Formula, Space group, Case, Method, Remark, Result
cubic AlSb, "F-43m, cubic", "antiphase boundary with (110) as its boundary plane, with 2×10²⁰ free holes per cm³", DFT (r2SCAN), not checked against measurements, planar fault energy 422 mJ/m²
cubic GaSb, "F-43m, cubic", "intrinsic SF on (111), under 3% compressive strain along the plane's normal, counting the work against that constant stress", LDA on r²SCAN geometries, not checked against measurements, planar fault energy 61.5 mJ/m²
the I2 stacking fault on (0001) in a random wurtzite Al0.75Sc0.25N alloy, -, without segregation, DFT (r2SCAN), this method missed its lab check, planar fault energy 412 mJ/m²
hexagonal Si, "P63/mmc, hexagonal", I2 stacking fault on (0001), DFT (r2SCAN), -, planar fault energy -75.2 mJ/m²; unrelaxed fault energy -70.9 mJ/m²
ZnTe, F-43m, "antiphase boundary on (110), after sliding sideways from the ideal structure, with 2×10²⁰ free electrons per cm³", HSE06 on r²SCAN geometries, not checked against measurements; the cell has little or no gap, planar fault energy 1173 mJ/m²
hexagonal VSi2, "P6222, hexagonal", "stacking fault on the (0001) plane, with a shift of 1/6[2-1-10]", LDA on r²SCAN geometries, the same calculation in r2SCAN missed its lab check, planar fault energy 342 mJ/m²
cubic Pd, "Fm-3m, cubic", "three-layer twin on (111), both faces together", LDA on r²SCAN geometries, not checked against measurements, planar fault energy 174 mJ/m²
cubic InP, "F-43m, cubic", "intrinsic SF on (111), in a short supercell", PBEsol on r²SCAN geometries, the same calculation in r2SCAN missed its lab check on alloys, planar fault energy 18.6 mJ/m²
cubic AlAs, "F-43m, cubic", "antiphase boundary with (110) as its boundary plane, after sliding sideways from the ideal structure, under 2% tensile biaxial strain in the plane", LDA on r²SCAN geometries, not checked against measurements, planar fault energy 827 mJ/m²
Re, P63/mmc, "I1 stacking fault on (0001), under 3% tensile strain along the plane's normal, counting the work against that constant stress", RPBE on r²SCAN geometries, not checked against measurements, planar fault energy 53.5 mJ/m²
GaN, P63mc, "I2 stacking fault on (0001), with 10×10²⁰ free electrons per cm³", HSE06 on r²SCAN geometries, not checked against measurements, planar fault energy 53.0 mJ/m²
cubic PbTe, "Fm-3m, cubic", anion-plane coherent twin interface on (111), DFT (r2SCAN), not checked against measurements, planar fault energy 68.5 mJ/m²
Cd, P63/mmc, "inclusion of four cubically stacked layers on (0001), both faces together", DFT (r2SCAN), not checked against measurements, planar fault energy 121 mJ/m²; unrelaxed fault energy 121 mJ/m²
BN, F-43m, "antiphase boundary on (110), after sliding sideways from the ideal structure, with 2×10²⁰ free holes per cm³", LDA on r²SCAN geometries, not checked against measurements, planar fault energy 5875 mJ/m²
the I2 stacking fault on (0001) in a random hcp Ru0.667Ir0.333 alloy, -, without segregation, DFT (r2SCAN), this method missed its lab check, planar fault energy 412 mJ/m²
cubic InAs, "F-43m, cubic", intrinsic SF on (111), HSE06 on r²SCAN geometries, the cell has little or no gap, planar fault energy 26.8 mJ/m²
cubic InSb, "F-43m, cubic", "antiphase boundary with (110) as its boundary plane, after sliding sideways from the ideal structure", HSE06 on r²SCAN geometries, not checked against measurements; the cell has little or no gap, planar fault energy 227 mJ/m²
hexagonal ZnO, "P63mc, hexagonal", "IDB* configuration of the (10-10) inversion domain boundary, under 2% tensile biaxial strain in the plane", HSE06 on r²SCAN geometries, not checked against measurements, planar fault energy 106 mJ/m²
intrinsic stacking fault (ISF) on the (111) plane of random zincblende GaAs0.75Sb0.25, -, without segregation, HSE06 on r²SCAN geometries, the same calculation in r2SCAN missed its lab check, planar fault energy 42.2 mJ/m²
cubic ZnSe, "F-43m, cubic", "antiphase boundary with (110) as its boundary plane, after sliding sideways from the ideal structure, under 2% compressive biaxial strain in the plane", HSE06 on r²SCAN geometries, not checked against measurements, planar fault energy 2087 mJ/m²
hexagonal InN, "P63mc, hexagonal", "(0001) I1 intrinsic stacking fault, under 2% tensile biaxial strain in the plane", LDA on r²SCAN geometries, not checked against measurements, planar fault energy 46.5 mJ/m²
hexagonal Ti, "P63/mmc, hexagonal", (10-11) CTB, LDA on r²SCAN geometries, not checked against measurements, planar fault energy 110 mJ/m²
cubic SiC, "F-43m, cubic", "intrinsic SF on (111), under 3% compressive strain along the plane's normal, counting the work against that constant stress", HSE06 on r²SCAN geometries, not checked against measurements, planar fault energy 31.2 mJ/m²
hexagonal Os, "P63/mmc, hexagonal", "(0001) I1 intrinsic stacking fault, under 3% tensile strain along the plane's normal, counting the work against that constant stress", DFT (r2SCAN), not checked against measurements, planar fault energy 329 mJ/m²
CdTe, F-43m, "coherent twin boundary on (111), a rotation twin", PBEsol on r²SCAN geometries, not checked against measurements, planar fault energy 5.9 mJ/m²
Zn, P63/mmc, I3 (T2) stacking fault on (0001), PBEsol on r²SCAN geometries, not checked against measurements, planar fault energy 110 mJ/m²
ZnS, F-43m, "intrinsic stacking fault on (111), under 3% tensile strain along the plane's normal, counting the work against that constant stress", PBEsol on r²SCAN geometries, not checked against measurements, planar fault energy 7.0 mJ/m²
hexagonal AlN, "P63mc, hexagonal", "(0001) I1 intrinsic stacking fault, under 3% tensile strain along the plane's normal, counting the work against that constant stress", LDA on r²SCAN geometries, not checked against measurements, planar fault energy 66.9 mJ/m²
cubic TiRu, "Pm-3m, cubic", "antiphase boundary with (110) as its boundary plane, with a shift of 1/2[1-11]", RPBE on r²SCAN geometries, the same calculation in r2SCAN missed its lab check, planar fault energy 1207 mJ/m²
BAs, F-43m, "intrinsic stacking fault on (111), with 2×10²⁰ free electrons per cm³", HSE06 on r²SCAN geometries, not checked against measurements, planar fault energy 58.3 mJ/m²
intrinsic stacking fault (ISF) on the (111) plane of random zincblende ZnSe0.75Te0.25, -, without segregation, HSE06 on r²SCAN geometries, the same calculation in r2SCAN missed its lab check, planar fault energy 14.2 mJ/m²
CoAl, Pm-3m, "antiphase boundary on (110), with a shift of 1/2[1-11], after sliding sideways from the ideal structure, under 2% tensile biaxial strain in the plane", LDA on r²SCAN geometries, the same calculation in r2SCAN missed its lab check, planar fault energy 1130 mJ/m²